{"formula": "PdBe₇Sn₈As₁₆ (palladium beryllium tin arsenide)", "sg": "I4̄", "xc": "r2SCANh", "formation energy from the elements [eV per atom]": -0.22}
{"formula": "As₂FeNaO₇", "sg": "P2₁/c", "xc": "r2SCAN+U", "V/N [Å^3/atom]": 12.9}
{"formula": "Ga8RuTa7F48", "sg": "P1", "xc": "r²SCAN", "V/N [Å^3/atom]": 15.8}
{"formula": "Al₂CN₂Ti₄V", "sg": "R3m", "xc": "r²SCAN", "net spin moment [μB per atom]": 0.00}
{"formula": "Ca₂V₂O₇ (calcium vanadium oxide)", "sg": "P1̄", "xc": "r²SCAN", "V/N [Å^3/atom]": 13.1}
{"formula": "Fe-Ir compound FeIr₄", "sg": "I4/m", "xc": "r2SCAN+rVV10", "V/N [Å^3/atom]": 13.7}
{"formula": "K-Au compound K₂Au₃", "sg": "Immm", "case": "(1 1 2) surface", "xc": "r²SCAN", "vacuum work function [eV]": 2.72}
{"formula": "Pb2Bi2Se5", "sg": "P-3m1", "case": "orbitals: Bi Pb Se", "xc": "r2SCAN+rVV10", "Se p contribution to the monolayer conduction band minimum [%]": 4}
{"formula": "O₁₂P₂SScTa", "sg": "Cc", "xc": "r²SCAN", "electron polaron level below the CBM [eV]": 2.04, "electron self-trapping energy [eV]": 0.95}
{"formula": "Ce₃Al₄Si₆ (cerium aluminum silicide)", "sg": "P3̄m1", "xc": "r²SCAN", "theoretical density [g/cm³]": 4.24, "energy relative to competing phases [meV atom⁻¹]": -1, "cohesive energy per atom [eV per atom]": 4.67, "density of states at the Fermi energy [per eV per atom]": 0.43}
{"formula": "ilmenite MgO₃Sn", "case": "elements: metals", "xc": "r2SCANh", "ΔE for the lowest-energy site swap of two unlike atoms [eV]": 0.72}
{"formula": "Hf3Zr2N4", "sg": "C2/m", "case": "dilute Ca solute", "xc": "r²SCAN", "calcium heat of solution [eV]": 0.68, "enthalpy of solution of Ca at saturation [eV]": 0.68, "V(cell with one Ca solute) − V(pristine cell) [Å^3]": 4.2}
{"formula": "ThTi2O6", "sg": "C2/m", "expt.": "density = 6.13 g/cm³ (synthetic, calcined hydroxides, X-ray diffraction)", "xc": "r²SCAN", "theoretical density [g/cm³]": 6.06, "energy relative to competing phases [meV atom⁻¹]": 0, "cohesive energy per atom [eV per atom]": 7.21}
{"formula": "ordered Mg₁.₅Zn₁.₅Ga₄ (1 1 2)", "sg": "Immm", "xc": "r²SCAN", "surface energy [J m⁻²]": 0.68}
{"formula": "SnIrSe (tin iridium selenide)", "sg": "P2₁/c", "xc": "r2SCAN, over all directions", "CBM effective mass [m₀]": 2.25}
{"formula": "Li₃O₆SbZn₂", "sg": "C2/m", "xc": "r²SCAN", "formation energy from the elements [eV per atom]": -1.88}